We ran r2SCAN+rVV10 on ordered SrMg₀.₅Hg₀.₅PF (#115) and found that its net spin moment is 0.00 μB per atom.